{"formula": "MgHg3Se2Te2", "sg": "P3m1", "xc": "GGA-PBEsol", "calculated electronic band gap [eV]": 0.00}
{"formula": "Nb5C4N", "sg": "R-3m", "xc": "SG4", "DOS within ~0.2 eV of EF [states/eV per atom]": 0.372}
{"formula": "La3AsS3", "sg": "P21/m", "case": "+1.6% uniaxial deformation along [001]", "xc": "HSE", "unit cell dimension a [Å]": 8.123, "cell length b [Å]": 4.319, "length of lattice vector c [Å]": 11.86, "density [g/cm³]": 4.779, "mean nearest-neighbor separation [Å]": 2.859, "smallest first-neighbour distance of lanthanum [Å]": 2.754}
{"formula": "GeSiO3", "sg": "Pm-3m", "case": "on the lattice of GeTiO3", "xc": "HSE", "photon energy at which the absorption coefficient reaches 10 μm⁻¹ [eV]": 3.994, "reflectivity at 589 nm [%]": 17.04, "optical extinction coefficient at a wavelength of 589 nm": 0.000, "refractive index at 193 nm": 2.328, "optical extinction coefficient at a wavelength of 193 nm": 1.996}
{"formula": "InGe2Te3", "sg": "Immm", "case": "+3% biaxial strain in the (001) plane", "xc": "GGA-PBEsol", "remark": "doubtful", "E_strain [meV atom⁻¹]": 13.45}
{"formula": "MgMnCu2N", "sg": "P4/mmm", "xc": "MACE-MPA-0 (machine-learned potential)", "remark": "not the ground state; without LO-TO splitting", "maximum zone-center phonon frequency (no LO-TO splitting) [cm⁻¹]": 540}
{"formula": "β-HgS", "sg": "F-43m", "xc": "mBJ", "photon energy at which the absorption coefficient reaches 10 μm⁻¹ [eV]": 2.221, "reflectivity at 589 nm [%]": 21.41, "refractive index at 589 nm": 2.642, "optical extinction coefficient at a wavelength of 589 nm": 0.428, "refractive index at 193 nm": 2.453, "optical extinction coefficient at a wavelength of 193 nm": 0.806, "lab value": "refractive index = 3.37 (at 589 nm, 4-coordinate polymorph)"}
{"formula": "Mg3P2O8", "sg": "Cmce", "case": "-2% biaxial strain in the (001) plane", "xc": "r²SCAN", "remark": "doubtful", "hole effective mass mh* harmonically averaged over directions [m_e]": 2.375}